When hafnium nitride iodide in No. 166 is calculated with r²SCAN+D4, the heat of formation is -1.64 eV per atom.
We ran r²SCAN on LiMnSe₂ in No. 164 and found that its heat of formation is -1.01 eV per atom.
We ran PBEsol on BaGe3 in Pm-3m and found that its heat of formation is -0.12 eV per atom.
When ZrTiGe in I4/mmm is calculated with r²SCAN, the heat of formation is -0.82 eV per atom.
We ran r²SCAN on ThPtAu in P-6m2 and found that its heat of formation is -0.93 eV per atom.
We ran PBE on LiSrIn in No. 62 and found that its heat of formation is -0.32 eV per atom.
When BaHf2GeS6 in Pmc21 is calculated with r²SCAN, the heat of formation is -1.65 eV per atom.
When LuNiOsH₆ in No. 160 is calculated with r²SCAN, the heat of formation is -0.30 eV per atom.
When Pb₃Ti₂O₇ in No. 59 is calculated with r²SCAN+rVV10, the heat of formation is -2.35 eV per atom.
We ran r²SCAN+rVV10 on potassium chromium trifluoride in No. 140 and found that its heat of formation is -2.90 eV per atom.
We ran r²SCAN on Ti₂CN in No. 12 and found that its heat of formation is -1.48 eV per atom.
We ran r²SCAN on Ra₅Ac in No. 65 and found that its heat of formation is 0.07 eV per atom.
When La₄H₉ in No. 139 is calculated with r²SCAN+rVV10, the heat of formation is -0.75 eV per atom.
We ran r²SCAN on MgSc₂O₄ in No. 160 and found that its heat of formation is -3.54 eV per atom.
When LiTaSiO₅ in No. 9 is calculated with r²SCAN, the heat of formation is -2.98 eV per atom.
When KAg2Cl3 in Immm is calculated with r²SCAN+rVV10, the heat of formation is -1.18 eV per atom.